Relaxed structures from a DFT study of P on N's site at the threading edge (a-type) dislocation in AlN (P63mc)

They can include metastable forms and reference structures, such as a clean host or a free molecule. Learned potentials proposed many of the starting structures, and made any amorphous part.

The defect in the dipole's cell (Al340N339P, charge +2), relaxed in r2SCAN:
680
Lattice="26.4386 0 -0.0002 1.6211 26.9622 -0.0001 0 0 9.9566" pbc="T T T"
Al 20.717 13.585 0.004
Al 23.685 13.557 0
Al 22.199 16.203 0.009
Al 23.513 18.956 0.004
Al 18.053 19.337 0.003
Al 15.052 19.521 0.001
Al 19.81 22.009 0.002
P 20.909 20.415 1.655
N 8.991 9.051 1.817
N 22.171 0.115 1.905
N 18.905 0.151 1.907
N 15.584 0.347 1.902
N 25.49 0.251 1.899
N 2.377 0.428 1.896
N 5.69 0.598 1.897
N 12.259 0.566 1.901
N 8.973 0.668 1.9
N 20.559 2.796 1.898
N 23.791 2.809 1.897
N 0.633 2.928 1.896
N 17.319 2.881 1.9
N 3.951 3.101 1.897
N 14.017 3.067 1.9
N 7.31 3.305 1.9
N 10.66 3.295 1.901
N 19.005 5.505 1.895
N 22.179 5.464 1.893
N 25.365 5.506 1.893
N 2.157 5.637 1.896
N 15.804 5.627 1.899
N 12.521 5.849 1.905
N 5.456 5.856 1.904
N 8.995 6.24 1.931
N 20.659 8.179 1.887
N 23.72 8.171 1.886
N 17.621 8.281 1.887
N 26.774 8.261 1.883
N 3.338 8.451 1.878
N 14.638 8.465 1.882
N 6.216 8.74 1.854
N 11.764 8.74 1.855
N 22.195 10.875 1.882
N 25.179 10.924 1.879
N 19.22 10.958 1.885
N 1.688 11.106 1.877
N 16.289 11.152 1.885
N 4.593 11.358 1.869
N 13.383 11.372 1.873
N 7.492 11.607 1.854
N 10.488 11.609 1.856
N 20.727 13.615 1.882
N 23.674 13.579 1.876
N 26.594 13.764 1.877
N 17.834 13.852 1.891
N 3.062 14.009 1.875
N 14.911 14.04 1.882
N 5.992 14.221 1.868
N 11.984 14.23 1.872
N 8.989 14.295 1.866
N 22.2 16.221 1.878
N 25.079 16.394 1.872
N 19.381 16.569 1.909
N 1.532 16.668 1.878
N 16.436 16.716 1.887
N 4.478 16.863 1.874
N 13.491 16.884 1.882
N 7.476 16.967 1.873
N 10.494 16.973 1.876
N 23.461 18.972 1.881
N 26.341 19.312 1.873
N 18.034 19.373 1.9
N 2.881 19.499 1.877
N 15.059 19.538 1.89
N 5.914 19.619 1.879
N 12.032 19.639 1.884
N 8.975 19.667 1.88
N 19.866 21.846 1.88
N 24.277 21.822 1.888
N 16.793 22.133 1.893
N 27.48 22.058 1.889
N 4.219 22.213 1.887
N 7.384 22.308 1.887
N 10.535 22.328 1.889
N 13.671 22.269 1.893
N 22.14 24.331 1.921
N 25.553 24.532 1.904
N 18.756 24.578 1.908
N 2.444 24.729 1.895
N 15.431 24.828 1.901
N 5.721 24.885 1.893
N 8.961 24.972 1.894
N 12.184 24.954 1.897
Al 22.175 1.944 2.476
Al 18.926 1.984 2.477
Al 25.458 2.053 2.476
Al 2.328 2.219 2.476
Al 15.63 2.161 2.477
Al 5.66 2.401 2.476
Al 12.298 2.376 2.477
Al 8.98 2.483 2.476
Al 20.583 4.604 2.478
Al 23.78 4.614 2.478
Al 0.571 4.721 2.478
Al 17.378 4.69 2.479
Al 3.846 4.887 2.48
Al 14.119 4.865 2.48
Al 7.207 5.095 2.5
Al 10.763 5.09 2.498
Al 19.106 7.304 2.483
Al 22.188 7.261 2.482
Al 25.278 7.302 2.481
Al 1.91 7.426 2.482
Al 16.056 7.425 2.485
Al 4.91 7.619 2.483
Al 13.069 7.617 2.484
Al 7.734 7.926 2.49
Al 10.245 7.922 2.489
Al 20.685 9.965 2.485
Al 23.704 9.956 2.483
Al 17.693 10.075 2.485
Al 26.71 10.051 2.48
Al 3.227 10.244 2.477
Al 14.754 10.265 2.48
Al 6.127 10.512 2.472
Al 11.852 10.514 2.473
Al 8.989 10.747 2.47
Al 22.195 12.641 2.488
Al 19.217 12.733 2.489
Al 25.188 12.696 2.482
Al 1.686 12.895 2.477
Al 16.302 12.948 2.483
Al 4.593 13.141 2.473
Al 13.385 13.155 2.478
Al 7.507 13.354 2.475
Al 10.469 13.357 2.476
Al 23.705 15.319 2.488
Al 20.704 15.359 2.499
Al 26.614 15.541 2.48
Al 17.825 15.639 2.487
Al 3.071 15.797 2.475
Al 14.903 15.824 2.484
Al 6.005 15.991 2.475
Al 11.964 16 2.479
Al 8.984 16.061 2.476
Al 25.048 18.151 2.468
Al 19.385 18.326 2.549
Al 1.469 18.457 2.475
Al 16.469 18.493 2.487
Al 4.437 18.644 2.474
Al 7.457 18.745 2.475
Al 13.505 18.664 2.482
Al 10.491 18.751 2.477
Al 18.213 21.132 2.515
Al 25.996 21.078 2.468
Al 2.689 21.276 2.471
Al 15.174 21.321 2.481
Al 5.83 21.401 2.472
Al 12.078 21.424 2.478
Al 8.962 21.451 2.474
Al 23.949 23.613 2.473
Al 20.377 23.668 2.486
Al 27.289 23.839 2.472
Al 17.004 23.919 2.479
Al 4.127 23.998 2.472
Al 7.359 24.098 2.473
Al 10.561 24.12 2.475
Al 13.763 24.06 2.478
Al 22.156 26.223 2.477
Al 25.492 26.339 2.475
Al 18.821 26.413 2.473
Al 2.381 26.518 2.475
Al 15.488 26.63 2.477
Al 5.689 26.679 2.473
Al 8.962 26.772 2.474
Al 12.211 26.757 2.476
Al 22.239 17.864 2.589
Al 23.034 20.648 2.589
N 7.704 7.833 4.341
N 10.277 7.83 4.341
N 8.991 10.718 4.326
N 7.517 13.335 4.349
N 25.057 18.131 4.332
N 18.925 1.997 4.39
N 22.175 1.958 4.388
N 25.457 2.075 4.385
N 2.327 2.246 4.385
N 15.628 2.186 4.388
N 5.664 2.426 4.39
N 12.298 2.397 4.392
N 8.982 2.503 4.391
N 20.584 4.613 4.383
N 23.779 4.627 4.382
N 0.566 4.739 4.381
N 17.383 4.7 4.384
N 3.841 4.909 4.385
N 14.126 4.883 4.387
N 7.225 5.127 4.393
N 10.754 5.118 4.393
N 19.112 7.301 4.376
N 22.188 7.263 4.375
N 25.272 7.304 4.373
N 1.895 7.42 4.369
N 16.072 7.414 4.373
N 4.878 7.594 4.361
N 13.103 7.591 4.364
N 20.682 9.961 4.373
N 23.704 9.953 4.371
N 26.714 10.041 4.367
N 17.689 10.061 4.373
N 3.232 10.226 4.364
N 14.75 10.245 4.369
N 6.131 10.484 4.351
N 11.851 10.487 4.354
N 22.193 12.64 4.372
N 19.203 12.721 4.374
N 25.195 12.688 4.365
N 1.7 12.876 4.364
N 16.29 12.928 4.373
N 4.608 13.121 4.36
N 13.375 13.137 4.366
N 10.463 13.338 4.351
N 20.695 15.35 4.37
N 23.699 15.321 4.361
N 26.623 15.523 4.364
N 17.821 15.621 4.372
N 3.082 15.779 4.364
N 14.902 15.813 4.375
N 6.014 15.977 4.359
N 11.96 15.988 4.364
N 8.987 16.051 4.359
N 22.165 17.907 4.409
N 19.459 18.333 4.432
N 1.47 18.441 4.365
N 16.507 18.493 4.377
N 4.437 18.636 4.366
N 7.459 18.741 4.367
N 10.497 18.747 4.369
N 13.52 18.657 4.374
N 18.349 21.146 4.398
N 25.93 21.066 4.387
N 2.664 21.278 4.381
N 15.222 21.318 4.387
N 5.824 21.407 4.377
N 12.096 21.425 4.381
N 8.966 21.456 4.377
N 23.912 23.623 4.398
N 20.374 23.675 4.386
N 17.032 23.926 4.397
N 27.269 23.852 4.389
N 4.119 24.015 4.384
N 7.36 24.113 4.382
N 10.569 24.131 4.384
N 13.78 24.068 4.389
N 22.152 26.23 4.399
N 18.818 26.446 4.386
N 25.485 26.359 4.391
N 2.376 26.543 4.386
N 15.494 26.647 4.391
N 5.69 26.703 4.386
N 8.966 26.791 4.386
N 12.215 26.772 4.389
N 22.85 20.614 4.457
Al 5.443 5.866 4.939
Al 12.529 5.859 4.939
Al 8.988 6.299 4.859
Al 8.99 8.991 4.94
Al 18.905 0.201 4.967
Al 22.185 0.158 4.965
Al 25.5 0.288 4.965
Al 15.566 0.402 4.968
Al 2.382 0.461 4.964
Al 5.692 0.625 4.963
Al 12.249 0.597 4.965
Al 8.97 0.69 4.963
Al 20.562 2.824 4.965
Al 23.799 2.838 4.963
Al 17.315 2.913 4.964
Al 0.637 2.957 4.962
Al 3.952 3.131 4.96
Al 14.01 3.101 4.961
Al 7.31 3.334 4.954
Al 10.655 3.325 4.955
Al 19.009 5.516 4.963
Al 22.182 5.476 4.964
Al 25.366 5.52 4.961
Al 15.81 5.639 4.958
Al 2.15 5.651 4.957
Al 20.66 8.172 4.97
Al 23.722 8.166 4.968
Al 17.622 8.269 4.969
Al 26.775 8.254 4.966
Al 3.335 8.435 4.964
Al 14.641 8.445 4.966
Al 6.221 8.704 4.954
Al 11.758 8.703 4.955
Al 19.209 10.932 4.976
Al 22.196 10.856 4.975
Al 25.191 10.906 4.971
Al 1.704 11.083 4.966
Al 16.272 11.121 4.97
Al 4.61 11.331 4.961
Al 13.366 11.344 4.965
Al 7.504 11.576 4.959
Al 10.474 11.577 4.96
Al 20.715 13.575 4.986
Al 23.69 13.551 4.979
Al 26.619 13.734 4.969
Al 17.805 13.803 4.976
Al 3.087 13.981 4.964
Al 14.887 14.01 4.972
Al 6.009 14.197 4.962
Al 11.964 14.205 4.966
Al 8.987 14.276 4.961
Al 22.207 16.155 5.003
Al 25.109 16.363 4.978
Al 19.343 16.459 4.988
Al 1.559 16.64 4.966
Al 16.415 16.687 4.984
Al 4.495 16.844 4.965
Al 13.471 16.862 4.973
Al 7.48 16.954 4.964
Al 10.486 16.959 4.967
Al 23.575 18.959 4.962
Al 26.368 19.285 4.97
Al 18.023 19.359 5.008
Al 2.891 19.487 4.968
Al 15.053 19.52 4.98
Al 5.918 19.614 4.967
Al 12.027 19.631 4.972
Al 8.974 19.663 4.967
Al 24.225 21.834 4.981
Al 27.465 22.067 4.967
Al 4.216 22.225 4.967
Al 16.798 22.153 5
Al 7.384 22.318 4.966
Al 10.534 22.335 4.969
Al 13.674 22.275 4.976
Al 22.175 24.41 4.977
Al 25.562 24.568 4.969
Al 18.712 24.688 4.986
Al 2.448 24.758 4.967
Al 5.724 24.909 4.965
Al 15.418 24.86 4.975
Al 8.961 24.99 4.965
Al 12.179 24.973 4.968
Al 19.813 22.077 5.111
Al 20.988 19.061 5.208
N 6.216 8.74 6.832
N 11.764 8.741 6.833
N 8.99 9.051 6.796
N 4.594 11.357 6.847
N 7.492 11.607 6.832
N 10.488 11.609 6.834
N 5.993 14.22 6.846
N 11.982 14.23 6.85
N 8.988 14.295 6.844
N 22.214 16.174 6.847
N 23.602 18.924 6.798
N 22.173 0.122 6.883
N 18.906 0.164 6.885
N 25.49 0.251 6.878
N 2.376 0.427 6.874
N 15.579 0.362 6.881
N 5.69 0.598 6.876
N 12.259 0.566 6.88
N 8.974 0.667 6.878
N 20.56 2.8 6.876
N 23.792 2.811 6.876
N 0.633 2.927 6.874
N 17.318 2.884 6.879
N 3.951 3.101 6.875
N 14.014 3.071 6.878
N 7.311 3.305 6.878
N 10.659 3.295 6.879
N 19.005 5.505 6.873
N 22.18 5.464 6.871
N 25.366 5.506 6.871
N 2.157 5.636 6.875
N 15.803 5.628 6.878
N 12.52 5.85 6.883
N 5.457 5.856 6.882
N 8.995 6.24 6.91
N 20.659 8.178 6.866
N 23.721 8.17 6.864
N 17.621 8.279 6.866
N 26.775 8.26 6.862
N 3.339 8.45 6.856
N 14.636 8.463 6.861
N 22.196 10.871 6.861
N 25.182 10.92 6.857
N 19.218 10.953 6.863
N 1.69 11.104 6.855
N 16.285 11.145 6.863
N 13.382 11.371 6.852
N 20.725 13.603 6.863
N 23.681 13.569 6.855
N 17.821 13.829 6.868
N 26.599 13.756 6.855
N 3.065 14.008 6.853
N 14.909 14.038 6.861
N 25.095 16.382 6.857
N 19.345 16.475 6.862
N 1.541 16.666 6.856
N 16.434 16.714 6.872
N 4.482 16.863 6.852
N 13.488 16.884 6.86
N 7.477 16.967 6.851
N 10.493 16.974 6.854
N 26.384 19.307 6.857
N 18.021 19.364 6.867
N 2.898 19.501 6.855
N 15.056 19.534 6.867
N 5.92 19.62 6.856
N 12.032 19.638 6.862
N 8.977 19.668 6.858
N 24.269 21.833 6.872
N 19.946 21.935 6.885
N 16.825 22.124 6.884
N 27.478 22.059 6.867
N 4.22 22.214 6.866
N 7.386 22.309 6.866
N 10.538 22.328 6.868
N 13.682 22.266 6.872
N 22.149 24.358 6.901
N 25.548 24.531 6.885
N 18.744 24.63 6.892
N 2.443 24.728 6.874
N 15.435 24.826 6.882
N 5.721 24.886 6.872
N 8.962 24.971 6.873
N 12.187 24.953 6.876
N 20.953 19.115 7.081
Al 6.127 10.511 7.45
Al 8.989 10.747 7.448
Al 23.067 20.551 7.422
Al 18.345 21.137 7.437
Al 2.691 21.276 7.448
Al 22.176 1.946 7.455
Al 18.927 1.989 7.456
Al 25.458 2.053 7.455
Al 2.328 2.219 7.455
Al 15.627 2.168 7.456
Al 5.66 2.401 7.454
Al 12.298 2.376 7.456
Al 8.98 2.482 7.455
Al 20.584 4.606 7.457
Al 23.781 4.615 7.456
Al 0.571 4.721 7.457
Al 17.378 4.691 7.457
Al 3.847 4.887 7.459
Al 14.118 4.867 7.459
Al 7.207 5.095 7.478
Al 10.763 5.09 7.477
Al 19.106 7.303 7.462
Al 22.188 7.26 7.46
Al 25.279 7.301 7.46
Al 1.911 7.425 7.461
Al 16.056 7.424 7.463
Al 4.91 7.618 7.462
Al 13.068 7.617 7.463
Al 7.734 7.925 7.469
Al 10.244 7.921 7.467
Al 20.685 9.964 7.464
Al 23.705 9.955 7.461
Al 26.712 10.049 7.459
Al 17.692 10.072 7.464
Al 3.228 10.243 7.455
Al 14.751 10.262 7.459
Al 11.851 10.514 7.452
Al 22.197 12.638 7.466
Al 19.214 12.727 7.469
Al 25.193 12.691 7.461
Al 1.69 12.891 7.456
Al 16.294 12.938 7.463
Al 4.595 13.14 7.452
Al 13.382 13.155 7.456
Al 7.508 13.354 7.453
Al 10.468 13.356 7.455
Al 20.705 15.349 7.485
Al 23.712 15.309 7.475
Al 26.625 15.531 7.458
Al 17.813 15.609 7.477
Al 3.077 15.795 7.454
Al 14.9 15.824 7.462
Al 6.008 15.99 7.454
Al 11.962 16 7.458
Al 8.985 16.061 7.455
Al 22.276 17.864 7.468
Al 25.099 18.139 7.473
Al 19.35 18.239 7.464
Al 1.495 18.455 7.456
Al 16.474 18.502 7.474
Al 4.446 18.645 7.453
Al 7.46 18.745 7.453
Al 13.506 18.665 7.461
Al 10.492 18.751 7.456
Al 26.003 21.068 7.452
Al 15.198 21.318 7.458
Al 5.832 21.402 7.45
Al 12.084 21.423 7.455
Al 8.964 21.452 7.452
Al 23.932 23.62 7.46
Al 20.37 23.65 7.453
Al 27.287 23.839 7.451
Al 17.021 23.916 7.455
Al 4.127 23.999 7.451
Al 7.359 24.098 7.451
Al 10.563 24.12 7.453
Al 13.768 24.058 7.456
Al 22.156 26.228 7.455
Al 25.49 26.339 7.454
Al 18.817 26.432 7.457
Al 2.38 26.518 7.453
Al 15.491 26.63 7.455
Al 5.689 26.679 7.452
Al 8.962 26.772 7.452
Al 12.212 26.756 7.454
Al 21.032 19.33 9.23
N 22.865 20.575 9.234
N 1.895 7.42 9.347
N 4.878 7.594 9.34
N 13.103 7.591 9.342
N 7.704 7.833 9.32
N 10.277 7.83 9.319
N 23.704 9.954 9.349
N 26.713 10.042 9.346
N 3.232 10.226 9.342
N 14.752 10.245 9.348
N 6.131 10.484 9.33
N 11.851 10.487 9.332
N 8.991 10.718 9.304
N 25.193 12.69 9.346
N 1.698 12.877 9.344
N 4.607 13.121 9.338
N 13.375 13.137 9.344
N 7.516 13.335 9.328
N 10.463 13.338 9.33
N 26.62 15.525 9.343
N 3.08 15.779 9.343
N 6.013 15.977 9.338
N 11.961 15.987 9.343
N 8.986 16.051 9.338
N 22.184 17.904 9.326
N 19.43 18.306 9.33
N 1.466 18.442 9.347
N 4.436 18.636 9.346
N 7.458 18.741 9.346
N 10.496 18.747 9.348
N 18.925 1.996 9.369
N 22.175 1.956 9.368
N 25.456 2.074 9.364
N 2.327 2.246 9.364
N 15.629 2.184 9.368
N 5.664 2.426 9.368
N 12.298 2.397 9.37
N 8.982 2.503 9.37
N 20.584 4.613 9.362
N 23.779 4.627 9.36
N 0.566 4.738 9.36
N 17.383 4.7 9.363
N 3.841 4.909 9.364
N 14.126 4.882 9.366
N 7.225 5.127 9.372
N 10.754 5.118 9.372
N 19.112 7.301 9.354
N 22.188 7.262 9.354
N 25.272 7.304 9.351
N 16.072 7.414 9.351
N 20.682 9.961 9.352
N 17.689 10.062 9.352
N 22.192 12.64 9.351
N 19.205 12.723 9.354
N 16.293 12.93 9.355
N 23.69 15.325 9.351
N 20.693 15.359 9.362
N 17.834 15.626 9.369
N 14.902 15.812 9.352
N 25.038 18.144 9.352
N 16.502 18.495 9.369
N 13.517 18.657 9.354
N 18.316 21.128 9.351
N 25.931 21.069 9.365
N 2.663 21.278 9.358
N 15.21 21.316 9.364
N 5.823 21.407 9.355
N 12.093 21.425 9.358
N 8.965 21.456 9.355
N 23.902 23.613 9.384
N 20.372 23.663 9.393
N 17.033 23.923 9.377
N 27.269 23.852 9.367
N 4.119 24.015 9.362
N 7.36 24.113 9.36
N 10.568 24.131 9.362
N 13.779 24.068 9.367
N 22.15 26.226 9.381
N 18.819 26.442 9.375
N 25.482 26.354 9.369
N 2.376 26.543 9.364
N 15.495 26.646 9.37
N 5.69 26.703 9.364
N 8.966 26.791 9.365
N 12.215 26.773 9.367
Al 8.988 6.299 9.838
Al 18.905 0.198 9.945
Al 22.184 0.155 9.942
Al 25.499 0.286 9.943
Al 15.567 0.398 9.946
Al 2.381 0.461 9.943
Al 5.692 0.625 9.941
Al 12.25 0.596 9.943
Al 8.97 0.69 9.941
Al 20.562 2.823 9.943
Al 23.798 2.837 9.942
Al 17.315 2.912 9.942
Al 0.637 2.957 9.94
Al 3.952 3.131 9.938
Al 14.01 3.1 9.94
Al 7.31 3.334 9.933
Al 10.655 3.325 9.933
Al 19.009 5.516 9.942
Al 22.182 5.476 9.943
Al 25.365 5.52 9.94
Al 15.811 5.639 9.937
Al 2.149 5.651 9.935
Al 5.443 5.866 9.918
Al 12.53 5.859 9.918
Al 20.66 8.173 9.948
Al 23.722 8.167 9.946
Al 17.622 8.269 9.947
Al 26.775 8.255 9.944
Al 3.335 8.435 9.942
Al 14.641 8.446 9.945
Al 6.221 8.704 9.933
Al 11.758 8.703 9.933
Al 8.991 8.991 9.918
Al 25.19 10.908 9.949
Al 1.703 11.084 9.944
Al 16.274 11.123 9.949
Al 4.609 11.332 9.94
Al 13.367 11.344 9.944
Al 7.504 11.576 9.937
Al 10.474 11.577 9.938
Al 26.617 13.736 9.948
Al 3.086 13.982 9.942
Al 6.009 14.197 9.941
Al 11.965 14.205 9.945
Al 8.987 14.276 9.94
Al 1.556 16.641 9.945
Al 4.494 16.844 9.944
Al 7.48 16.954 9.943
Al 10.486 16.959 9.945
Al 26.359 19.292 9.945
Al 2.887 19.488 9.947
Al 5.916 19.614 9.946
Al 12.026 19.631 9.949
Al 8.973 19.663 9.946
Al 24.192 21.8 9.914
Al 16.793 22.142 9.948
Al 27.463 22.067 9.945
Al 4.215 22.224 9.945
Al 7.383 22.318 9.944
Al 10.533 22.335 9.946
Al 13.67 22.275 9.95
Al 22.17 24.403 9.949
Al 25.559 24.56 9.946
Al 2.448 24.757 9.945
Al 5.723 24.909 9.944
Al 15.419 24.858 9.949
Al 8.96 24.99 9.944
Al 12.178 24.973 9.946
Al 19.21 10.935 9.953
Al 22.196 10.858 9.953
Al 17.811 13.812 9.955
Al 14.889 14.01 9.95
Al 25.103 16.365 9.952
Al 19.362 16.518 9.954
Al 16.418 16.688 9.955
Al 13.473 16.862 9.951
Al 18.717 24.672 9.952
